Computed values

YSc2N3 (Cmcm) was studied in RS-DDH, where its calculated widest band gap in the vicinity of the Fermi level equals 1.583 eV and its calculated highest occupied to lowest unoccupied eigenvalue gap equals 1.583 eV.